an estimate of Eu²⁺'s light (r2SCAN+U ΔSCF and a learned potential's force constants) run on larnite (Ca2SiO4), site: Ca1 finished: estimated energy difference between the Eu(II) absorption and emission maxima = 0.94 eV, estimated spectral width of the luminescence band of divalent europium at room temperature = 395 meV
r2SCAN+U run on Mn2BaSi2O7 (space group C2/c) finished: modulus of elasticity in shear = 33 GPa, elastic modulus (E) = 85 GPa
HSE06 run on Pb3BaTe4 (space group Cmmm) finished: calculated E_g^dir = 1.49 eV, calculated band gap with SOC = 0.47 eV
r2SCAN+rVV10 run on Cd11MoAs24 (space group P2) finished: maximum local magnetic moment = 2.50 Bohr magnetons, μ_0M_s = 0.00 T, energy change from FM to the most stable non-FM ordering = -36 meV per magnetic atom
r2SCAN+rVV10 run on SnSe3 (space group P21/m) finished: modulus of elasticity in shear = 12 GPa, elastic modulus (E) = 31 GPa
the study of doping limits (r2SCAN, against HSE06's band edges) run on KNbO3 (space group Amm2) finished: n-type doping limit below the conduction band minimum = -1.09 eV, p-type doping limit above the VBM = 1.17 eV
r2SCAN+rVV10 run on CdCu2SiTeS3 (space group Cm) finished: net magnetic moment μ = 0.00 μB/atom
r²SCAN run on TiZn2O4 (space group P4322), neutral Ti vacancy defect (VTi), under titanium-rich conditions finished: formation energy = 13.73 eV